BaCdCs2S4Zn [Cm] by r2SCAN → mixing energy relative to Cs2BaZn2S4 and Cs2BaCd2S4 in the C2/m structure 10.18 meV atom⁻¹